Simulation summary

* ordered Hf0.5Zr0.5O2 (Pc), vacancy–vacancy defect pair (Vac_{Zr}–Vac_{O}), on the O sublattice with 2 Hf and 1 Zr neighbours, average bond length 2.11 Å, total magnetization 0 μB for q = +2 and 1 μB for q = +1, in a metastable structure at q = +2: DFT (r2SCAN) (remark: a lower electronic state was found; one charge would lose its carrier to a band; from an extrapolated curve; such values missed their lab check) ΔE_rel at q = +2, initial geometry q = +1 0.56 eV
* zincblende GaAs (F-43m), vacancy–Ga defect pair (Vac_{As}–Ga_{As}), spin magnetic moments of 1 and 0 μB in charge states 0 and -1, respectively, metastable in charge state -1: DFT (r2SCAN) (remark: such values missed their lab check) ΔE_rel at q = 0, initial geometry q = -1 0.16 eV, dimensionless Huang–Rhys coupling constant S for the defect relaxing in charge state 0 from its charge -1 geometry 12, effective phonon energy ħΩ in charge state 0, along the 0/-1 configuration coordinate 12 meV, ΔE_rel at q = -1, initial geometry q = 0 0.18 eV, dimensionless Huang–Rhys coupling constant S for the defect relaxing in charge state -1 from its charge 0 geometry 13, effective phonon energy ħΩ in charge state -1, along the 0/-1 configuration coordinate 13 meV
* cassiterite (SnO2), O-site S, spin magnetic moments of 0 and 1 μB in charge states +6 and +5, respectively, metastable in charge state +5: DFT (r2SCAN) (remark: it has rearranged away from the named sites; one charge is never the lowest (negative U); the same atoms are lower as another defect; an unsure charge correction; from an extrapolated curve; such values missed their lab check) ΔE_rel at q = +5, initial geometry q = +6 1.74 eV, dimensionless Huang–Rhys coupling constant S for the defect relaxing in charge state +5 from its charge +6 geometry 67
* alpha-Al2O3 (R-3c), vacancy–La defect pair (Vac_{O}–La_{Al}), net magnetization 0 μB (q = 0), 1 μB (q = -1): DD-r2SCAN (remark: such values missed their lab check) ΔE_rel at q = 0, initial geometry q = -1 1.34 eV, dimensionless Huang–Rhys coupling constant S for the defect relaxing in charge state 0 from its charge -1 geometry 28, effective phonon energy ħΩ in charge state 0, along the 0/-1 configuration coordinate 38 meV, ΔE_rel at q = -1, initial geometry q = 0 1.38 eV, dimensionless Huang–Rhys coupling constant S for the defect relaxing in charge state -1 from its charge 0 geometry 29, effective phonon energy ħΩ in charge state -1, along the 0/-1 configuration coordinate 39 meV
* zinc-blende GaP (F-43m), Re on Ga's site, net spin 1 μB at charge +1 and 0 μB at charge 0: HISS (remark: such values missed their lab check) ΔE_rel at q = +1, initial geometry q = 0 0.10 eV, dimensionless Huang–Rhys coupling constant S for the defect relaxing in charge state +1 from its charge 0 geometry 3.6, effective phonon energy ħΩ in charge state +1, along the +1/0 configuration coordinate 24 meV, ΔE_rel at q = 0, initial geometry q = +1 0.10 eV, dimensionless Huang–Rhys coupling constant S for the defect relaxing in charge state 0 from its charge +1 geometry 3.6, effective phonon energy ħΩ in charge state 0, along the +1/0 configuration coordinate 25 meV
* beta-Si3N4 (P63/m), Ge–Ge defect pair (Ge_{Si}–Ge_{Si}), net magnetization 0 μB (q = 0), 1 μB (q = -1): DFT (r2SCAN) (remark: one charge is never the lowest (negative U); the pair isn't bound at some charges; from an extrapolated curve; such values missed their lab check) ΔE_rel at q = -1, initial geometry q = 0 1.31 eV, dimensionless Huang–Rhys coupling constant S for the defect relaxing in charge state -1 from its charge 0 geometry 30
* monoclinic ZrO2, Zr interstitial, net magnetization 1 μB (q = +3), 0 μB (q = +2): DD-r2SCAN (remark: such values missed their lab check) ΔE_rel at q = +3, initial geometry q = +2 0.84 eV, dimensionless Huang–Rhys coupling constant S for the defect relaxing in charge state +3 from its charge +2 geometry 20, effective phonon energy ħΩ in charge state +3, along the +3/+2 configuration coordinate 33 meV, ΔE_rel at q = +2, initial geometry q = +3 0.72 eV, dimensionless Huang–Rhys coupling constant S for the defect relaxing in charge state +2 from its charge +3 geometry 19, effective phonon energy ħΩ in charge state +2, along the +3/+2 configuration coordinate 29 meV
* monoclinic HfO2 (P21/c), vacancy–W defect pair (Vac_{O}–W_{Hf}), 3-fold Hf-coordinated O site, mean distance 2.08 Å, total magnetic moment 2 μB for q = 0 and 3 μB for q = -1, metastable configuration for q = 0: HISS (remark: such values missed their lab check) ΔE_rel at q = 0, initial geometry q = -1 1.09 eV, dimensionless Huang–Rhys coupling constant S for the defect relaxing in charge state 0 from its charge -1 geometry 25, effective phonon energy ħΩ in charge state 0, along the 0/-1 configuration coordinate 38 meV, ΔE_rel at q = -1, initial geometry q = 0 1.09 eV, dimensionless Huang–Rhys coupling constant S for the defect relaxing in charge state -1 from its charge 0 geometry 25, effective phonon energy ħΩ in charge state -1, along the 0/-1 configuration coordinate 37 meV